Calculated properties

Compound, System, Functional, Remark, Segregation energy from an interstitial site in bulk Nb (negative if bound) [eV]
C at the Σ3 (111)[1-10] symmetric tilt grain boundary in bcc Nb, "most stable interstitial site, one solute atom per 0.76 nm²", r2SCAN, this method missed its lab check; a lower structure of the clean boundary exists, -0.54